{"formula": "rock-salt SnSe", "sg": "Fm-3m", "case": "(001) surface, 9.1 Å film", "xc": "GGA-PBE", "surface energy [J/m²]": 0.2}
{"formula": "hexagonal PdNiSi", "sg": "P-62m, hexagonal", "case": "(10-10) facet, 5.3 Å thick film", "xc": "GGA-PBE", "surface energy [J/m²]": 1.7}
{"formula": "NaHg2", "sg": "P6/mmm", "case": "(10-10) surface, 9.0 Å film", "xc": "revPBE", "surface energy [J/m²]": 0.6}
{"formula": "NaAlAsI", "sg": "Fmmm", "case": "(110) surface, 5.9 Å film", "xc": "DFT-LDA", "remark": "doubtful: it includes the strain energy of another functional's geometry", "surface energy [J/m²]": 0.3}
{"formula": "monoclinic Ru2GeSi", "sg": "P21, monoclinic", "case": "(001) facet, 9.5 Å thick film", "xc": "DFT-LDA", "remark": "doubtful: it includes the strain energy of another functional's geometry", "surface energy [J/m²]": 2.6}
{"formula": "trigonal Al2CS", "sg": "P3m1, trigonal", "case": "(11-20) facet, 3.4 Å thick film", "xc": "GGA-PBEsol", "surface energy [J/m²]": 1.1}
{"formula": "trigonal SnSi3C4", "sg": "P3m1, trigonal", "case": "(11-20) facet, 8.0 Å thick film", "xc": "GGA-PBE", "remark": "doubtful: it includes the strain energy of another functional's geometry", "surface energy [J/m²]": 2.1}
{"formula": "orthorhombic Sr4In2PN", "sg": "Amm2, orthorhombic", "case": "(010) facet, 9.8 Å thick film", "xc": "GGA-PBE", "surface energy [J/m²]": 0.5}